Simulation summary

PBE predicts that tetragonal Ru$_{2}$PtNi (space group No. 123) (under uniaxial strain of +2.4% in the [100] direction, other dimensions fixed) has a density of states within about 0.2 eV of the Fermi energy of 1.679 states/eV per atom, an average v$_{F}$ of 3.033 10⁵ m/s, a total energy per atom referenced to zero strain of 9.598 meV per atom and a uniaxial stress (+ tensile, − compressive) of 9.148 GPa. PBEsol predicts that monoclinic Cu$_{6}$Al$_{5}$ (space group No. 15) (+3% (001) biaxial strain) has a computed E$_{gap}$ of 0.0 eV. PBE gives monoclinic BiSbSe$_{3}$ (space group No. 9) a direction-averaged hole mass m$_{h}$ (harmonic mean) of 0.681 mₑ. LDA predicts that rhombohedral BiGaSe$_{2}$Te (space group No. 160) (remark: doubtful: it includes the strain energy of another functional's geometry) has a formation enthalpy of -0.3 eV per atom.